{"compound": "tetragonal Pd8Si", "space_group": "I4/mmm, No. 139", "system": "(411) surface plane", "method": "r²SCAN", "work function [eV]": 4.84}